Calculated properties

According to optB88-vdW, B1 ZnO has a ΔE relative to the WZ phase of 75.18 meV per atom.
At the GFN1-xTB (tight binding) level, BN (Fmm2) shows a ΔE relative to the WZ phase of 92.73 meV per atom.
According to Stillinger-Weber (force field), zincblende CdSe (F-43m) has a ΔE relative to the WZ phase of 0.00 meV per atom.
At the r2SCAN+D4 level, rocksalt CdS (Fm-3m) shows a ΔE relative to the WZ phase of 58.05 meV per atom.
According to PET-MAD-S 1.6 (machine-learned potential), BP (P6<sub>3</sub>/mmc) has a ΔE relative to the WZ phase of 1419 meV per atom.
At the MACE-MPA-0 (machine-learned potential) level, CdTe (P6<sub>3</sub>/mmc) shows a ΔE relative to the WZ phase of 205.5 meV per atom.
At the DFT-LDA level, zincblende ZnTe shows a ΔE relative to the WZ phase of -6.38 meV per atom.
According to DFT-LDA, 3C-SiC (F-43m) (remark: doubtful: it includes the strain energy of another functional's geometry) has a ΔE relative to the WZ phase of -2.29 meV per atom.
At the DFT (PBE) level, β-BeO shows a ΔE relative to the WZ phase of 11.52 meV per atom.